Simulation summary

chalcopyrite CdSiSb2 / r²SCAN / volume: 30.4 Å³/atom